Computed values

ordered Hf0.5Ti0.5Nb0.5Ta0.5C2 (P-1) | r²SCAN | average distance from Ta to its 6 nearest neighbors 2.220 Å